First-principles data

| Compound | Symmetry | Case | Functional | Remark | Substitution energy E_sub [eV] |
|---|---|---|---|---|---|
| HfTi4Se8Te2 | P-3m1 | Al substituting for Ti (site 1 of 2), 1 in 12 | HSE06+D3(BJ) | - | 1.75 |
| Ta2V3Rh | P63/mmc | Ti substituting for Ta, 1 in 12 | HSE06 | - | 0.09 |
| AgYMg2 | Cmcm, No. 63 | Hf dopant on an Y site, substituted fraction x = 1/8 | SG4 | doubtful: it includes the strain energy of another functional's geometry | 1.48 |
| NiHf4Ge4 | C2/m, No. 12 | W dopant on a Hf site (14-fold site), substituted fraction x = 1/12 | PBEsol | - | 2.23 |